Simulation summary

LDA predicts that trigonal ordered Sn0.5Ge0.5 (space group P-3m1) has a calculated bandgap of 0.0 eV.